Simulation summary

YCuO₃ [Pbcm] was studied in MACE-MPA-0 (machine-learned potential), where its Hill-averaged shear modulus G_H equals 54.20 GPa, its VRH Young's modulus equals 143.4 GPa, its ν_H equals 0.323, its longitudinal acoustic velocity (polycrystalline average) equals 6.284 km/s, its S-wave velocity of the polycrystalline material equals 3.211 km/s and its Debye temperature Θ_D from the average sound velocity equals 459.5 K.

Within HISS, K₃H₂Cl [P3̄m1] is found to have a Hill-averaged shear modulus G_H of 10.16 GPa, a VRH Young's modulus of 24.91 GPa, a C11 of 27.23 GPa, a C12 of 8.80 GPa, a C13 of 9.17 GPa and a C33 of 27.53 GPa.

Pb₆SnS₇ [R3̄] was studied in LDA, where its Hill-averaged shear modulus G_H equals 37.85 GPa, its VRH Young's modulus equals 95.26 GPa, its C11 equals 113.6 GPa, its C12 equals 32.67 GPa and its C13 equals 50.54 GPa.

ScBiFe₂O₆ [R3] was studied in SevenNet-l3i5 (machine-learned potential), where its Hill-averaged shear modulus G_H equals 58.17 GPa, its VRH Young's modulus equals 152.9 GPa, its C11 equals 248.2 GPa, its C12 equals 128.9 GPa, its C13 equals 85.77 GPa and its C33 equals 172.6 GPa.

PdNi₇ [R3̄m] was studied in EAM (force field), where its Hill-averaged shear modulus G_H equals 72.09 GPa, its VRH Young's modulus equals 189.7 GPa, its C11 equals 294.7 GPa, its C12 equals 124.1 GPa, its C13 equals 100.5 GPa and its C33 equals 301.6 GPa.

V₃Cr₂Ru [P4/mmm] was studied in PET-OMat-S (machine-learned potential), where its Hill-averaged shear modulus G_H equals 81.62 GPa, its VRH Young's modulus equals 218.4 GPa, its C11 equals 400.9 GPa, its C12 equals 134.1 GPa, its C13 equals 135.1 GPa and its C33 equals 409.6 GPa.

Within r²SCAN+D3(BJ), AlGeSe [C2/m] is found to have a Hill-averaged shear modulus G_H of 22.86 GPa, a VRH Young's modulus of 56.92 GPa and a ν_H of 0.245.

Within MACE-MPA-0 (machine-learned potential), Ag2Au6Ga2Sb [Cm] is found to have a Hill-averaged shear modulus G_H of 10.10 GPa, a VRH Young's modulus of 29.07 GPa, a highest Γ-point phonon frequency of the simulation cell of 163.5 cm-1, a ΔH_mix relative to Au₈Ga₂Sb (C2/m) and Ag₈Ga₂Sb (C2/m) of -23.27 meV per atom, a ν_H of 0.440 and a longitudinal acoustic velocity (polycrystalline average) of 2.651 km/s.